Simulation summary

- Ra1 Se2 [C2/c]: DFT (PBEsol) (remark: doubtful) harmonic mean of the directional hole effective masses 1.267 m_e
- Ba2 O6 Pb1 Sn1 [Fm-3m]: HSE06 hybrid DFT (remark: doubtful) harmonic mean of the directional hole effective masses 0.557 m_e
- Ag1 Al1 Cd2 S4 [I-42m]: HSE06 hybrid DFT (remark: doubtful) harmonic mean of the directional hole effective masses 1.264 m_e
- Ca3 F2 N2 Sr1 [R-3m]: DFT (PBEsol) (remark: doubtful) harmonic mean of the directional hole effective masses 1.778 m_e